DFT results

| formula | symmetry | method | remark | net magnetization [μB/atom] |
|---|---|---|---|---|
| monoclinic Cu₂GeO₃ | Cc, #9 | r²SCAN | - | 0.0 |
| cubic PdZrF₆ | Fm3̄m, #225 | HSE | the magnetic order is undecided | 0.0 |